We ran r²SCAN on rhombohedral Pt₂Pr₃ (R3̄, no. 148) and found that its D(EF) with spin-orbit interaction is 0.88 per eV per atom.
When monoclinic Sn₄PdIr₃ (P2/m, no. 10) is calculated with r²SCAN, the D(EF) with spin-orbit interaction is 0.42 per eV per atom.